{"compound": "SrYS2", "space_group": "R-3m", "method": "r²SCAN", "resistivity × MFP, worst axis [×10⁻¹⁶ Ω m²]": 22.8}